{"compound": "bare Ir(111)", "system": "adsorbed product of the step BCl3 → BCl2* + Cl*, coverage 0.98 per nm²", "method": "r2SCAN on r2SCAN+rVV10 geometries", "remark": "the product may have lower forms", "WF after adsorption [eV]": 5.48}
{"compound": "bare (111)-oriented copper surface", "system": "reacted SiH2I2 (split into H2ISi (on Cu) and I (on Cu)), coverage 1.14 × 10¹⁴ cm⁻²", "method": "r2SCAN on r2SCAN+rVV10 geometries", "remark": "other products may be lower", "WF after adsorption [eV]": 4.50}
{"compound": "bare Mo(110)", "system": "intact adsorbed HF, coverage 0.89 per nm²", "method": "r2SCAN on r2SCAN+rVV10 geometries", "remark": "at best metastable, as a reacted form is lower", "WF after adsorption [eV]": 4.63}
{"compound": "bare (0001)-oriented ruthenium surface", "system": "reacted Si(nPr)Cl3 (split into C3H7Cl2Si (on Ru) and Cl (on Ru)), coverage 0.99 × 10¹⁴ cm⁻²", "method": "r2SCAN on r2SCAN+rVV10 geometries", "remark": "other products may be lower", "WF after adsorption [eV]": 4.45}
{"compound": "bare TiN(100)", "system": "intact adsorbed Hf(OMe)4, coverage 0.86 per nm²", "method": "r2SCAN on r2SCAN+rVV10 geometries", "WF after adsorption [eV]": 2.13}
{"compound": "adsorbate-free (111) surface of CoSi₂ with Si/Co/Si as its top three atomic layers", "system": "intact adsorbed HNEt2, coverage 0.91 × 10¹⁴ cm⁻²", "method": "r2SCAN on r2SCAN+rVV10 geometries", "WF after adsorption [eV]": 3.87}
{"compound": "pristine RuAl (110) facet", "system": "intact adsorbed SiH3(NEt2), coverage 1.00 × 10¹⁴ cm⁻²", "method": "r2SCAN on r2SCAN+rVV10 geometries", "remark": "at best metastable, as a reacted form is lower", "WF after adsorption [eV]": 4.09}
{"compound": "bare Rh(111)", "system": "intact adsorbed Si2Cl6, coverage 1.01 per nm²", "method": "r2SCAN on r2SCAN+rVV10 geometries", "remark": "at best metastable, as a reacted form is lower", "WF after adsorption [eV]": 4.51}
{"compound": "bare (111)-oriented aluminum surface", "system": "adsorbed product of the step MoCl5 → MoCl4* + Cl*, coverage 0.91 × 10¹⁴ cm⁻²", "method": "r2SCAN on r2SCAN+rVV10 geometries", "remark": "the product may have lower forms", "WF after adsorption [eV]": 5.06}
{"compound": "bare NiAl(110)", "system": "reacted W(CO)6 (split into C5O5W (on Al and Ni) and CO (on Ni)), coverage 1.08 per nm²", "method": "r2SCAN on r2SCAN+rVV10 geometries", "remark": "other products may be lower", "WF after adsorption [eV]": 5.17}